crystal; space group; case; method; result
MgTe; Fm-3m; -; PBE+SOC; "Voigt–Reuss–Hill shear modulus 30.54 GPa; Hill-averaged Young's modulus 75.06 GPa; C11 88.80 GPa; C12 24.76 GPa; C44 29.60 GPa"
FeMn2Ni; #123; -; LDA; elastic-constant Debye temperature T_D 670.6 K
CsCa2Nb3O10; P4/mmm; -; r2SCAN; lowest Γ-point phonon frequency excluding acoustic modes (imaginary reported as negative) -129.1 1/cm
CdZnS2; #156; -3.6% [1-100] uniaxial strain, lateral dimensions fixed; PBE+D3(BJ); theoretical smallest direct gap 1.556 eV